formula, symmetry, system, functional, result
RhAl3 (11-20), P6_3/mmc, film 8.5 angstroms in thickness, DFT-r2SCAN, surface energy σ 1.33 J m⁻²
TaP, I4_1md, "Ta-site Sn (Sn_{Ta}), substitution level 1/18", r2SCAN+rVV10, energy of substitution 4.81 eV
Ga6AlP7, R3m, "P-site S (S_{P}) (site 3 of 7), substitution level 1/21", DFT-HSE06, calculated width of the largest electronic gap close to EF 2.028 eV; calculated energy separation between the highest filled and lowest empty states 0.000 eV
Ni3Pd3AgBi, Amm2, -, DFT-HSE06, calculated energy band gap 0.00 eV